DFT results

Task: estimate the PBEsol ΔSCF on r2SCAN+rVV10 geometries result for a C atom (in C7H5O2Ru; bonded to O and Ru, and to 3 Ru of the surface; one of 2 alike) of reacted RuCpEt(CO)2 (split into C7H5O2Ru (on Ru) and C2H5 (on Ru)) on (2×2)-O/Ru(0001) (0.25 ML, hcp hollow) (coverage 0.99 per nm²) (remark: its lab check passed, but had no case like this; other products may be lower).
Answer: binding energy of the C 1s photoemission line (zero at the Fermi level, calibrated using one measured line) 285.74 eV

Q: What does RPBE//rev-vdW-DF2 give for adsorbed CF3 on Rh(111) (remark: the same calculation in rev-vdW-DF2 missed its lab check)?
A: The E_form (ref. HF(g), CH4(g), H2(g)) is 2.98 eV.

Task: estimate the PBEsol result for Zr/Mo(110) (single adatom) (remark: the same calculation in r2SCAN+rVV10 missed its lab check on metal adatoms).
Answer: E_ads (vs. isolated atom, negative = bound) -6.685 eV

Q: What does harmonic transition-state theory on rev-vdW-DF2 give for Cl abstraction from CuCl* by Al(CH3CH(CH2)CH3)2* to produce Cu* and Al(CH3CH(CH2)CH3)2Cl* on the Al-terminated θ-CuAl2(001) slab (remark: this method missed its lab check on barriers; the saddle has no imaginary mode on a rigid slab; the surface itself rearranges)?
A: The log₁₀(k1/s⁻¹), forward step, per site with θ = 1 for each adsorbed reactant, T = 200 °C is 6.4, the log₁₀(k1/s⁻¹), forward step, per site with θ = 1 for each adsorbed reactant, T = 300 °C is 7.4 and the log₁₀(k1/s⁻¹), forward step, per site with θ = 1 for each adsorbed reactant, T = 400 °C is 8.0.

Task: estimate the r2SCAN-D4//ωB97X-D3(BJ) result for dissociative electron ionisation of an isolated ZrH4 molecule giving neutral ZrH3, H⁺ and 2 outgoing electrons (remark: not checked against measurements).
Answer: thermochemical threshold at 0 K 16.59 eV

Q: What does r2SCAN with half a core hole give for an O atom (neighbours Zn at 1.95 Å (which has 4 O), In at 2.03 Å (5 O), In at 2.09 Å (5 O)) in amorphous In-Ga-Zn oxide (In:Ga:Zn = 3:1:2) (defect-free, quenched sample 4, rearranged to a lower form, 1 eV broadening, energy scale calibrated to ZnO's measured peak) (remark: such values missed their lab check; a learned potential made the glass)?
A: The rising-edge energy at 0.25 Mb in the O K-edge absorption spectrum is 531.00 eV, the E_centroid (O K-edge XAS, 528–548 eV) is 538.51 eV, the oxygen K-edge absorption peak energy (1st of 4 peaks) is 533.0 eV, the O K-edge photoabsorption peak location (no. 2 of 4) is 536.2 eV, the O K-edge absorption peak energy (3rd of 4 peaks) is 540.2 eV and the O K-edge XANES peak energy (peak 4 of 4) is 544.4 eV.

Task: estimate the LAK on r2SCAN geometries result for a Zn atom (bonded to 4 O; 2.49 Å from the defect) at interstitial H (charge -1; as a hydroxyl; nearest metals Zn at 2.5 Å, Ga at 2.6 Å, Zn at 2.6 Å, Zn at 2.6 Å and Zn at 2.6 Å) in a-Ga-Zn-O (cation ratio Ga:Zn = 1:1) (remark: such values missed their lab check; a learned potential made the glass; it may ionize in a larger cell; metals trap two of the electrons, and in HSE06 such forms are almost never as stable as charge +1; includes a lasting rearrangement of the glass).
Answer: ⁶⁷Zn quadrupole coupling constant (C_Q) -15.8 MHz

Task: estimate the r2SCAN on r2SCAN+rVV10 geometries result for an F atom (bonded to Ta; one of 3 alike) of intact adsorbed TaF5 on bare, unpassivated (110) NiAl (coverage 1.08 per nm²).
Answer: ground-state Bader charge of F -0.64 e, final-state partial charge on F from Bader analysis, including the charge of the core hole 0.01 e, adsorbate's uptake of Bader electrons in response to core ionisation (overstates the charge transfer) 0.68 and full span of initial-state F 1s XPS shifts within the set of like atoms (highest − lowest) 0.26 eV

Task: estimate the r2SCAN on HSE06 geometries result for Ti substituting for Hf (TiHf) in monoclinic HfO2 (charge -2, spin 1, about C1 symmetry, nucleus: O with 3 Hf at 2.10 to 2.18 Å and 1 Ti at 2.25 Å, 2.25 Å from the atom with the most spin) (remark: in a test radical the isotropic part was over 25% off the all-electron value).
Answer: isotropic hyperfine parameter a for ¹⁷O -0.07 MHz and anisotropic ¹⁷O hyperfine coupling constant b (A∥ = a + 2b) -1.03 MHz

Task: estimate the ωB97M-V/C-PCM//B3LYP-D4 result for F⁻ attack on SiF3-CH2SiH3 (a cluster representing SiC or SiCO) with Si–C cleavage in water (3 further explicit waters, etchant at 1 mol/L, an alternative to the lowest path found, associative path) (remark: this method missed its lab check; rough, as a constrained structure stands in for a saddle).
Answer: ΔG‡(25 °C, largest rise from reactants or any earlier minimum) 126.9 kJ mol⁻¹

Q: What does r2SCAN+rVV10 give for layered hexagonal (held flat) ZnO (clamped to the wurtzite phase's (0001) plane at -2% biaxial strain)?
A: The average Bader charge per Zn atom is 1.30 e and the average Bader charge per O atom is -1.30 e.

Q: What does DD-r2SCAN give for Mn substituting for Ga (MnGa) in InGaZnO4 (P2/m) (with its cations ordered, in its lowest form at each charge) (remark: not checked against measurements)?
A: The Ω_rel at q = 0 is 0.7 Å3.